Calculated properties

[HSE06 hybrid DFT] Si dangling bond (backed by three O) with added CH3 near the interface of SiO2 on Si0.75Ge0.25(110) strained to Si, depth in a-SiO₂ = 4.3 Å, relative to interface 2 (remark: one site in one model; the site was built around H, so may be tight; a lower structure may be missing; not checked against measurements): binding energy (positive if bound) relative to a free CH₃ radical, charge 0 before and after = 3.94 eV, CH₃ removal energy to a free CH₃ radical with EF at the Si₀.₇₅Ge₀.₂₅ valence-band maximum = 3.37 eV, passivation energy relative to a free CH₃ radical (positive for binding), mid-gap Fermi level in Si₀.₇₅Ge₀.₂₅ = 3.81 eV, CH₃ removal energy to a free CH₃ radical with EF at the Si₀.₇₅Ge₀.₂₅ conduction-band minimum = 3.94 eV